Calculated properties

According to r²SCAN with HSE06 band edges, ScGa₂/GaN(0001) (remark: this method failed its lab check) has a ΦBn of -0.03 eV and a ΦBp of 3.19 eV.
At the r²SCAN with hybrid band edges level, the 4H-SiC/a-Ho₂O₃ interface (remark: a learned potential made the glass; this method failed a lab check: barrier for electrons; 4f levels left out) shows a conduction band offset (Ho₂O₃ relative to 4H-SiC) of -0.491 eV.
At the r²SCAN+rVV10 with HSE06 band edges level, tetragonal Pt₂Si(101) deposited on orthorhombic GeS(100) (remark: this method failed a lab check: a barrier's change between two metals on one substrate) shows a ΦBn of 0.97 eV and a ΦBp of 0.72 eV.
According to r²SCAN+rVV10 with HSE06 band edges, hexagonal HfB₂(101̄1) deposited on cubic AlAs(110) (remark: this method failed a lab check: a barrier's change between two metals on one substrate) has a ΦBn of 0.71 eV and a ΦBp of 1.27 eV.
According to r²SCAN+rVV10 with HSE06 band edges, the rhombohedral trifluoride-structured AlF₃(112̄0)/In(101) interface has a ΦBn of 0.88 eV.
According to r²SCAN+rVV10 with HSE06 band edges, orthorhombic Cu₃Sn(001) deposited on orthorhombic SrBi₂Ta₂O₉(110) (remark: this method failed a lab check: a barrier's change between two metals on one substrate) has a ΦBn of 0.87 eV and a ΦBp of 2.86 eV.
According to r2SCAN, NiGe(212)/Ge(001), H interstitial at the interface (sheet concentration of 1.55×10¹⁴ atoms/cm²) (remark: the Fermi level reaches a band edge; an idealized interface; this method failed its lab check) has an n-type SBH of 0.28 eV and a SBH for holes of 0.08 eV.
At the r²SCAN with hybrid band edges level, the 4H-SiC/a-Al₀.₅Ta₀.₅O₁.₂₂N₀.₅₂ interface (remark: a learned potential made the glass; this method failed a lab check: barrier for electrons) shows a conduction band offset (Al₀.₅Ta₀.₅O₁.₂₂N₀.₅₂ relative to 4H-SiC) of -0.135 eV.
According to r²SCAN+rVV10 with HSE06 band edges, tetragonal ZrH₂(101) deposited on monoclinic InGa₃N₄(010) [wurtzite (11-20)] (remark: this method failed a lab check: a barrier's change between two metals on one substrate) has a ΦBn of 0.28 eV and a ΦBp of 1.91 eV.
According to r²SCAN with HSE06 band edges, RuGa/6H-SiC(0001) (remark: this method failed its lab check) has a ΦBn of 1.05 eV and a ΦBp of 1.86 eV.
According to r²SCAN+rVV10 with HSE06 band edges, the rock salt-structured LiF(110)/Pd(111) interface has a ΦBn of 6.66 eV.
At the r²SCAN with HSE06 band edges level, RuB₂/Ge(110) (remark: this method failed its lab check) shows a ΦBn of 0.63 eV and a ΦBp of 0.02 eV.
At the r²SCAN with HSE06 band edges level, NiSi₂/AlGaAs₂(001) (remark: this method failed a lab check: a barrier's change between two contacts on one III–V crystal; this method failed a lab check: a barrier's change between two nitrides or other such compounds on Si or Ge) shows a ΦBn of 1.18 eV and a ΦBp of 0.56 eV.
At the r²SCAN with HSE06 band edges level, ZrVSi/4H-SiC(0001) (remark: this method failed its lab check) shows a ΦBn of 1.56 eV and a ΦBp of 1.58 eV.
At the r²SCAN+rVV10 with HSE06 band edges level, orthorhombic NiSb₂(110) deposited on monoclinic Y₂Si₂O₇(010) (remark: this method failed a lab check: a barrier's change between two metals on one substrate) shows a ΦBn of 3.11 eV and a ΦBp of 3.50 eV.
According to r²SCAN+rVV10 with HSE06 band edges, cubic Pt(111) deposited on cubic KBr(100) (remark: this method failed a lab check: a barrier's change between two metals on one substrate) has a ΦBn of 2.73 eV and a ΦBp of 2.78 eV.